Calculations on trigonal TiZrS2Se2 in P3m1, trigonal with DFT (LDA) yield a volume per atom of 21 Å³ per atom.
Calculations on triclinic Hg5CdS2Se4 in P1, triclinic with MACE-MPA-0 (machine-learned potential) yield an E_form of -0.3 eV/atom.
Calculations on LiGaSeS in I212121 with DFT-PBEsol yield a conduction-band effective mass of 0.28 m_e.
Calculations on monoclinic Hg2Ge2Bi3As in C2, monoclinic with DFT-r2SCAN yield a near-Fermi-level density of states (DOS, window half-width ≈ 0.2 eV) of 0.101 states/eV per atom.
With DFT-HSE06, we obtain for tetragonal Cr3Ta4 in I4/mmm, tetragonal (remark: without LO-TO splitting) a highest optical phonon frequency at Γ of 309 cm^-1.
With HISS, we obtain for orthorhombic BiMoAs in Cmc2_1, orthorhombic a volume per atom of 20 Å³ per atom.
With DFT-PBEsol, we obtain for tetragonal Au2RhY in I4/mmm, tetragonal a near-Fermi-level density of states (DOS, window half-width ≈ 0.2 eV) of 0.309 states/eV per atom, a mean Fermi speed of 4.627 10⁵ m/s, a polycrystalline shear modulus in the Voigt-Reuss-Hill approximation of 57.89 GPa, a Hill Young's modulus E_H of 154.0 GPa, an elastic constant C11 of 201.7 GPa and an elastic constant C12 of 142.5 GPa.
With DD-r2SCANH, we obtain for cubic PtTiSi in F-43m, cubic (at 4 GPa) a computed electronic band gap of 1.4 eV.
Calculations on zircon-type VBiO4 (-0.8% uniaxial strain along [100]) with MACE-MPA-0 (machine-learned potential) yield a minimum optical phonon frequency ω_min at the Γ point (imaginary modes negative) of 71.61 cm^-1.
Calculations on CdZn4S2Te3 in Cm with DFT (LDA) (remark: doubtful: it includes the strain energy of another functional's geometry) yield an E_form of -0.5 eV/atom.
Calculations on cubic SnPd2Lu in Fm-3m, cubic with DFT-HSE06 yield a near-Fermi-level density of states (DOS, window half-width ≈ 0.2 eV) of 0.344 states/eV per atom and a mean Fermi speed of 7.343 10⁵ m/s.
With DFT-HSE06, we obtain for tetragonal V2ZrHfSi2 in I4mm, tetragonal an E_form of -0.8 eV/atom.